According to r2SCAN meta-GGA, HoCu4Ag in F-43m has a PDOS(EF) of holmium 5d orbitals per eV per atom of Ho of 1.09, a PDOS(EF) of copper 3d orbitals per eV per atom of Cu of 0.18 and a PDOS(EF) of silver 4d orbitals per eV per atom of Ag of 0.026. At the r2SCAN meta-GGA level, BaSrMg2Ge2 in P4mm shows a PDOS(EF) of barium 5d orbitals per eV per atom of Ba of 0.064, a PDOS(EF) of strontium 4d orbitals per eV per atom of Sr of 0.040, a PDOS(EF) of germanium 4s orbitals per eV per atom of Ge of 0.00 and a PDOS(EF) of germanium 4p orbitals per eV per atom of Ge of 0.090. At the r2SCAN+rVV10 level, Ba6Sb3O in Cmc21 shows a PDOS(EF) of barium 5d orbitals per eV per atom of Ba of 0.29, a PDOS(EF) of antimony 5s orbitals per eV per atom of Sb of 0.019, a PDOS(EF) of antimony 5p orbitals per eV per atom of Sb of 0.073 and a PDOS(EF) of oxygen 2p orbitals per eV per atom of O of 0.020. According to r2SCAN meta-GGA, orthorhombic Sr₃Mg₄Sn₄ in Immm has a PDOS(EF) of strontium 4d orbitals per eV per atom of Sr of 0.17, a PDOS(EF) of tin 5s orbitals per eV per atom of Sn of 0.013 and a PDOS(EF) of tin 5p orbitals per eV per atom of Sn of 0.15. According to r2SCAN meta-GGA, tetragonal La₂AgZn₄Si₃ in P-4m2 has a PDOS(EF) of lanthanum 5d orbitals per eV per atom of La of 0.53, a PDOS(EF) of lanthanum 4f orbitals per eV per atom of La of 0.068, a PDOS(EF) of silver 4d orbitals per eV per atom of Ag of 0.040, a PDOS(EF) of zinc 3d orbitals per eV per atom of Zn of 0.008 and a PDOS(EF) of silicon 3p orbitals per eV per atom of Si of 0.15. According to r2SCAN meta-GGA, rhombohedral Ca₂Mn₂Zn₁₅ in R-3m has a PDOS(EF) of calcium 3d orbitals per eV per atom of Ca of 0.60, a PDOS(EF) of manganese 3d orbitals per eV per atom of Mn of 0.64 and a PDOS(EF) of zinc 3d orbitals per eV per atom of Zn of 0.008. At the r2SCAN meta-GGA level, tetragonal SrPd₂ZnGa in I-4m2 shows a PDOS(EF) of strontium 4d orbitals per eV per atom of Sr of 0.37, a PDOS(EF) of palladium 4d orbitals per eV per atom of Pd of 0.19, a PDOS(EF) of zinc 3d orbitals per eV per atom of Zn of 0.007, a PDOS(EF) of gallium 4s orbitals per eV per atom of Ga of 0.065 and a PDOS(EF) of gallium 4p orbitals per eV per atom of Ga of 0.59. According to r2SCAN meta-GGA, MnFeRhAl in P-4m2 has a PDOS(EF) of manganese 3d orbitals per eV per atom of Mn of 0.23, a PDOS(EF) of iron 3d orbitals per eV per atom of Fe of 0.99, a PDOS(EF) of rhodium 4d orbitals per eV per atom of Rh of 0.35 and a PDOS(EF) of aluminum 3p orbitals per eV per atom of Al of 0.17. According to r2SCAN meta-GGA, CaPdAl4 in Cmcm has a PDOS(EF) of calcium 3d orbitals per eV per atom of Ca of 0.29, a PDOS(EF) of palladium 4d orbitals per eV per atom of Pd of 0.12 and a PDOS(EF) of aluminum 3p orbitals per eV per atom of Al of 0.27. According to r2SCAN meta-GGA, tetragonal CaIr₂Al₂ in P4/mbm has a PDOS(EF) of calcium 3d orbitals per eV per atom of Ca of 0.10, a PDOS(EF) of iridium 5d orbitals per eV per atom of Ir of 0.27 and a PDOS(EF) of aluminum 3p orbitals per eV per atom of Al of 0.21. At the r2SCAN meta-GGA level, orthorhombic LaPdIn in Pnma shows a PDOS(EF) of lanthanum 5d orbitals per eV per atom of La of 0.70, a PDOS(EF) of lanthanum 4f orbitals per eV per atom of La of 0.086, a PDOS(EF) of palladium 4d orbitals per eV per atom of Pd of 0.12, a PDOS(EF) of indium 5s orbitals per eV per atom of In of 0.045 and a PDOS(EF) of indium 5p orbitals per eV per atom of In of 0.36. At the r2SCAN meta-GGA level, cubic Cu₃Al in Pm-3n shows a PDOS(EF) of copper 3d orbitals per eV per atom of Cu of 0.086 and a PDOS(EF) of aluminum 3p orbitals per eV per atom of Al of 0.44. According to r2SCAN meta-GGA, trigonal MgIrZnSi in P-3m1 has a PDOS(EF) of iridium 5d orbitals per eV per atom of Ir of 0.21, a PDOS(EF) of zinc 3d orbitals per eV per atom of Zn of 0.007 and a PDOS(EF) of silicon 3p orbitals per eV per atom of Si of 0.25. According to r2SCAN meta-GGA, hexagonal Ba₃Sn in P6₃/m has a PDOS(EF) of barium 5d orbitals per eV per atom of Ba of 0.65, a PDOS(EF) of tin 5s orbitals per eV per atom of Sn of 0.005 and a PDOS(EF) of tin 5p orbitals per eV per atom of Sn of 0.086. According to r2SCAN meta-GGA, Hf5Mn4Pd in P4/mmm has a PDOS(EF) of hafnium 5d orbitals per eV per atom of Hf of 0.44, a PDOS(EF) of manganese 3d orbitals per eV per atom of Mn of 0.57 and a PDOS(EF) of palladium 4d orbitals per eV per atom of Pd of 0.10. According to r2SCAN+rVV10, rhombohedral Ba₂CuAl in R3m has a PDOS(EF) of barium 5d orbitals per eV per atom of Ba of 0.65, a PDOS(EF) of copper 3d orbitals per eV per atom of Cu of 0.075 and a PDOS(EF) of aluminum 3p orbitals per eV per atom of Al of 0.80.